- wolframite-type MnMoO4: DFT (HSE06) HSE06 band gap before the G0W0 quasiparticle correction 2.52 eV
- CaV3O8 (C2/m): DFT (HSE06) HSE06 band gap before the G0W0 quasiparticle correction 2.44 eV
- MnVO4 (Imma): DFT (HSE06) HSE06 band gap before the G0W0 quasiparticle correction 2.79 eV
- InVO3 (Pnma): DFT (HSE06) HSE06 band gap before the G0W0 quasiparticle correction 2.01 eV
- FeAlCrO4 (Imma): DFT (HSE06) HSE06 band gap before the G0W0 quasiparticle correction 2.96 eV
- Sr3Fe2O5 (Immm): DFT (HSE06) HSE06 band gap before the G0W0 quasiparticle correction 2.10 eV
- MnV2O5 (Cmcm), start: HSE06: DFT (HSE06) HSE06 band gap before the G0W0 quasiparticle correction 3.56 eV
- LiMnVO4 (Cmcm): DFT (HSE06) HSE06 band gap before the G0W0 quasiparticle correction 3.55 eV
- YMoO3 (Pnma): DFT (HSE06) HSE06 band gap before the G0W0 quasiparticle correction 2.86 eV
- Mg4VO5 (I4/mmm), start: HSE06: DFT (HSE06) HSE06 band gap before the G0W0 quasiparticle correction 2.54 eV
- PtVO4 (I41md): DFT (HSE06) HSE06 band gap before the G0W0 quasiparticle correction 2.03 eV
- spinel ZnFe2O4 (Fd-3m): DFT (HSE06) HSE06 band gap before the G0W0 quasiparticle correction 2.82 eV
- orthorhombic CrVO4: DFT (HSE06) HSE06 band gap before the G0W0 quasiparticle correction 3.79 eV
- inverse spinel NiFe2O4 (Imma): DFT (HSE06) HSE06 band gap before the G0W0 quasiparticle correction 2.58 eV
- double perovskite Sr2CuTeO6: DFT (HSE06) HSE06 band gap before the G0W0 quasiparticle correction 3.56 eV
- CrHfF6 (I4/mmm): DFT (HSE06) HSE06 band gap before the G0W0 quasiparticle correction 3.90 eV
- BaMn2O4 (P21/m): DFT (HSE06) HSE06 band gap before the G0W0 quasiparticle correction 3.05 eV
- double perovskite Ba2NiMoO6 (Fm-3m): DFT (HSE06) HSE06 band gap before the G0W0 quasiparticle correction 3.66 eV
- Li2VF5 (C2/c): DFT (HSE06) HSE06 band gap before the G0W0 quasiparticle correction 3.75 eV
- K3V3O8 (P-3m1): DFT (HSE06) HSE06 band gap before the G0W0 quasiparticle correction 2.84 eV
- Cu2V2O7 (P-1): DFT (HSE06) HSE06 band gap before the G0W0 quasiparticle correction 3.44 eV
- Na4CuO3 (Cc): DFT (HSE06) HSE06 band gap before the G0W0 quasiparticle correction 2.81 eV
- Bi4MnFe3O12 (P1): DFT (HSE06) HSE06 band gap before the G0W0 quasiparticle correction 2.64 eV
- In3VO6 (R-3): DFT (HSE06) HSE06 band gap before the G0W0 quasiparticle correction 1.54 eV
- orthorhombic La2CoO4: DFT (HSE06) HSE06 band gap before the G0W0 quasiparticle correction 3.32 eV
- CuNi9O10 (P-1): DFT (HSE06) HSE06 band gap before the G0W0 quasiparticle correction 2.85 eV
- Li3FeO3 (Pnma): DFT (HSE06) HSE06 band gap before the G0W0 quasiparticle correction 4.34 eV
- Cu3InO6 (Cmmm): DFT (HSE06) HSE06 band gap before the G0W0 quasiparticle correction 1.84 eV
- cobalt blue (CoAl2O4): DFT (HSE06) HSE06 band gap before the G0W0 quasiparticle correction 5.11 eV
- In2V2O7 (Fd-3m), start: HSE06: DFT (HSE06) HSE06 band gap before the G0W0 quasiparticle correction 1.98 eV
- tetragonal spinel CuCr2O4: DFT (HSE06) HSE06 band gap before the G0W0 quasiparticle correction 2.12 eV